When the hafnium molybdenum gallium carbide HfMo₃Ga₂C₂ (P3m1, trigonal) is calculated with DFT (r2SCAN), the ρ(300 K) is 50.5 μΩ-cm.